Simulation summary

Crystal  Symmetry  Theory  Re εr at 633 nm wavelength  Optical dielectric constant (imaginary part, 633 nm)
SnP3  R-3m  r2SCAN meta-GGA  12  11